Computed values

We ran PBEsol on a sheet of TaS2 (+0.8% biaxial strain in its plane) and found that its mean nearest-neighbour distance is 2.465 Å, its thickness excluding van der Waals radii is 3.096 Å, its shortest bond length from Ta to its first coordination sphere is 2.465 Å and its maximum first-shell bond length around tantalum is 2.465 Å.
We ran PBEsol on orthorhombic Al2 La1 O6 Y1 (Imm2) (applied [001]–[100] shear of +3.6%) and found that its mean nearest-neighbour distance is 1.977 Å, its shortest bond length from La to its first coordination sphere is 2.342 Å and its maximum first-shell bond length around lanthanum is 2.981 Å.
We ran PBEsol on rhombohedral Ga1 Mg3 O6 Sc1 (R3m) (applied [1-100]–[0001] shear of +0.75%) and found that its mean nearest-neighbour distance is 1.966 Å, its shortest bond length from Ga to its first coordination sphere is 1.900 Å and its maximum first-shell bond length around gallium is 1.956 Å.
We ran PBEsol on LuYIn4Ga2 (Pmm2) (+3% biaxial strain in the (001) plane, other dimensions held) and found that its mean nearest-neighbour distance is 3.137 Å, its shortest bond length from Y to its first coordination sphere is 3.117 Å and its maximum first-shell bond length around yttrium is 3.236 Å.
We ran LDA on an isolated sheet of Pt1 Se6 Zr2 (in the unit cell of HfZr2Se6) and found that its mean nearest-neighbour distance is 2.559 Å, its thickness excluding van der Waals radii is 3.042 Å and its mean bond length between the Pt site and its 6 nearest neighbours is 2.528 Å.
We ran PBE+D3(BJ) on hexagonal Re1 Se1 Te1 (P6_3mc) (in the unit cell of WSeTe) and found that its mean nearest-neighbour distance is 2.585 Å and its mean bond length between the Re site and its 6 nearest neighbours is 2.623 Å.
When an isolated sheet of Hf1 S2 Se2 V1 is calculated with PBEsol, the mean nearest-neighbour distance is 2.446 Å, the thickness excluding van der Waals radii is 3.166 Å, the length of lattice vector a is 3.443 Å, the lattice parameter b is 5.995 Å and the mean bond length between the Hf site and its 6 nearest neighbours is 2.540 Å.
We ran PBEsol on orthorhombic Pd3 Ti2 (Cmcm) (applied [010]–[001] shear of +3.6%) and found that its mean nearest-neighbour distance is 2.613 Å, its shortest bond length from Ti to its first coordination sphere is 2.592 Å and its maximum first-shell bond length around titanium is 3.167 Å.